| compound | space group | case | method | result |
|---|---|---|---|---|
| ZrSnF6 | P2/c | Mössbauer signal from 119Sn nuclei | r2SCAN+rVV10 | isomer shift against CaSnO3 or SnO2 (Sn) 4.17 mm/s; quadrupole splitting (Sn) 0.98 mm/s; field gradient Vzz (Sn) -11.7 ×10²¹ V/m²; field gradient's asymmetry (Sn) 0.27 |
| Pd3SnO6 | Cmmm | 119Sn Mössbauer spectrum | r2SCAN | isomer shift against CaSnO3 or SnO2 (Sn) 0.61 mm/s; quadrupole splitting (Sn) -0.65 mm/s; field gradient Vzz (Sn) 7.34 ×10²¹ V/m²; field gradient's asymmetry (Sn) 0.65 |
| Sr3Sn2 | P43212 | Mössbauer signal from 119Sn nuclei | r2SCAN | isomer shift against CaSnO3 or SnO2 (Sn) 1.90 mm/s; quadrupole splitting (Sn) -1.36 mm/s; field gradient Vzz (Sn) 16.2 ×10²¹ V/m²; field gradient's asymmetry (Sn) 0.22 |
| Sr3AuSn3Bi2 | P-62m | Mössbauer signal from 119Sn nuclei | r2SCAN+rVV10 | isomer shift against CaSnO3 or SnO2 (Sn) 2.51 mm/s; quadrupole splitting (Sn) -0.83 mm/s; field gradient Vzz (Sn) 9.55 ×10²¹ V/m²; field gradient's asymmetry (Sn) 0.58 |
| CuSnIrS4 | Imma | Mössbauer signal from 119Sn nuclei | r2SCAN | isomer shift against CaSnO3 or SnO2 (Sn) 1.58 mm/s; quadrupole splitting (Sn) 0.51 mm/s; field gradient Vzz (Sn) -5.88 ×10²¹ V/m²; field gradient's asymmetry (Sn) 0.55 |
| Sc2AuSn | I4/mmm | Mössbauer signal from 119Sn nuclei | r2SCAN | isomer shift against CaSnO3 or SnO2 (Sn) 1.83 mm/s; quadrupole splitting (Sn) 1.37 mm/s; field gradient Vzz (Sn) -16.5 ×10²¹ V/m²; field gradient's asymmetry (Sn) 0.00 |
| Sc3RhGaAl2Sn2 | Amm2 | Mössbauer signal from 119Sn nuclei | r2SCAN | isomer shift against CaSnO3 or SnO2 (Sn) 1.72 mm/s; quadrupole splitting (Sn) 0.95 mm/s; field gradient Vzz (Sn) -11.0 ×10²¹ V/m²; field gradient's asymmetry (Sn) 0.44 |
| MnSnO4 | I-4m2 | Mössbauer signal from 119Sn nuclei | r2SCAN | isomer shift against CaSnO3 or SnO2 (Sn) 0.07 mm/s; quadrupole splitting (Sn) -0.11 mm/s; field gradient Vzz (Sn) 1.33 ×10²¹ V/m²; field gradient's asymmetry (Sn) 0.00 |
| Mg5PdAu2Sn2 | P4/mbm | 119Sn Mössbauer spectrum | r2SCAN | isomer shift against CaSnO3 or SnO2 (Sn) 2.45 mm/s |
| Ca5Sn2Bi6 | Pbam | 119Sn Mössbauer spectrum | r2SCAN+rVV10 | isomer shift against CaSnO3 or SnO2 (Sn) 2.09 mm/s; quadrupole splitting (Sn) 0.14 mm/s; field gradient Vzz (Sn) -1.64 ×10²¹ V/m²; field gradient's asymmetry (Sn) 0.43 |
| EuSn(PO4)2 | C2/m | Mössbauer signal from 119Sn nuclei | r2SCAN | isomer shift against CaSnO3 or SnO2 (Sn) -0.09 mm/s; quadrupole splitting (Sn) 0.44 mm/s; field gradient Vzz (Sn) -5.31 ×10²¹ V/m²; field gradient's asymmetry (Sn) 0.22 |
| Ta2RuPtSn2 | I-42d | Mössbauer signal from 119Sn nuclei | r2SCAN | isomer shift against CaSnO3 or SnO2 (Sn) 1.37 mm/s; quadrupole splitting (Sn) 0.57 mm/s; field gradient Vzz (Sn) -6.21 ×10²¹ V/m²; field gradient's asymmetry (Sn) 0.80 |